GaBSb$_{2}$ (P$\bar{4}$m2), external pressure of 4 GPa
functional: revPBE+D3(BJ)
volume per atom: 22 Å^3/atom

gamma-TiCu (P4/nmm)
functional: AM05
remark: doubtful: it includes the strain energy of another functional's geometry
energy per atom referenced to the CuPt-type structure: -258.3 meV per atom

ScAl$_{3}$O$_{6}$ (R3), at the lattice parameters of ScGa$_{3}$O$_{6}$
functional: DFT (PBE)
remark: doubtful
orientationally averaged effective hole mass (harmonic average): 1.858 m0

Ag$_{3}$Cu$_{3}$Sn$_{2}$ (Amm2), biaxial ε$_{∥}$ = +1%, (010) plane
functional: DFT (PBE)
remark: doubtful
energy difference ΔE with respect to the unstrained lattice: 0.691 meV per atom

Fe$_{2}$CoPd (Pmmm), biaxially strained by -1.5% in the (010) plane, cell otherwise fixed
functional: DFT (PBEsol)
⟨d$_{NN}$⟩: 2.423 Å
minimum distance from Co to its nearest neighbors: 2.426 Å
maximum distance from Co to its first-shell neighbors: 2.890 Å

Cr4S3OBr4, sheet, +1% biaxial strain in its plane
functional: PBE+U
total magnetic moment per atom: 1.0 μB per atom

Mg$_{3}$GeZn$_{2}$O$_{6}$ (P1)
functional: DFT (PBEsol)
orientationally averaged effective hole mass (harmonic average): 2.039 m0

InGa$_{2}$AlO$_{6}$ (R3), +1.12% shear deformation between [0001] and [11$\bar{2}$0]
functional: DFT (PBEsol)
remark: doubtful
orientationally averaged effective hole mass (harmonic average): 1.842 m0

Mg$_{3}$BIn (Pm$\bar{3}$m)
functional: DFT (PBE)
calculated band gap E$_{g}$: 0.0 eV

Sr$_{2}$TiNbO$_{6}$ (P4/mmm), +0.8% strain applied along the [001] axis
functional: r2SCAN meta-GGA
electronic density of states near the Fermi level (within about 0.2 eV): 0.196 states/eV per atom

ordered Ge$_{0.75}$Si$_{0.25}$O$_{2}$ (P2/m), biaxial ε$_{∥}$ = +1.6%, (010) plane
functional: PET-OMAD-S (machine-learned potential)
volume per atom: 9 Å^3/atom

VMoO$_{5}$ (P4/n), +1.2% shear deformation between [001] and [110]
functional: PET-OMat-S (machine-learned potential)
energy difference ΔE with respect to the unstrained lattice: 0.080 meV per atom
shear stress τ: 0.153 GPa

ordered Ta$_{0.5}$Nb$_{0.5}$N (P$\bar{6}$)
functional: DFT (PBEsol)
electronic density of states near the Fermi level (within about 0.4 eV): 0.133 states/eV per atom

Mo$_{2}$SbS$_{2}$ (P2$_{1}$/m), biaxial ε$_{∥}$ = -3%, (001) plane
functional: r2SCAN meta-GGA
electronic density of states near the Fermi level (within about 0.2 eV): 0.314 states/eV per atom

GePbCSn (Pmm2), external pressure of 4.5 GPa
functional: rev-vdW-DF2
remark: doubtful
mean Fermi velocity ⟨v$_{F}$⟩: 7.387 10⁵ m/s

Pb$_{3}$Si$_{4}$C$_{3}$Ge$_{4}$ (R3m)
functional: r²SCAN+rVV10
calculated band gap E$_{g}$: 0.0 eV

Pb3SSe2 (C2/m), +2.4% biaxial strain in the (001) plane
functional: r²SCAN+rVV10
energy difference ΔE with respect to the unstrained lattice: 7.519 meV per atom
average in-plane stress (tensile positive): 1.748 GPa

AuSn$_{8}$Sb (C222)
functional: r2SCAN meta-GGA
maximum distance from Sb to its first-shell neighbors: 3.187 Å

ordered Mg$_{0.5}$Zn$_{0.5}$O (R3m)
functional: PBEsol+D3(BJ)
remark: doubtful
orientationally averaged effective hole mass (harmonic average): 0.716 m0

InBP2 (R3m), +2.4% biaxial strain in the (0001) plane, other dimensions held
functional: DFT (PBE)
⟨d$_{NN}$⟩: 2.159 Å
minimum distance from P to its nearest neighbors: 1.948 Å
maximum distance from P to its first-shell neighbors: 2.262 Å

BaSrTi$_{2}$O$_{6}$ (Amm2)
functional: SevenNet-0 (machine-learned potential)
volume per atom: 13 Å^3/atom

W2MoSi6 (C222), -2.4% biaxial strain in the (010) plane
functional: HSEsol
calculated min. direct gap: 0.827 eV

ordered Si$_{2.5}$Ge$_{0.5}$N$_{4}$ (Cc)
functional: DFT (PBE)
unit-cell edge length a: 7.865 Å
b lattice parameter: 13.67 Å
length of lattice vector c: 5.719 Å
ρ$_{calc}$: 3.512 g/cc
⟨d$_{NN}$⟩: 1.747 Å
conventional-cell β: 90.62 deg

KLiTa2O6 (Pmm2)
functional: DFT (PBEsol)
volume per atom: 13 Å^3/atom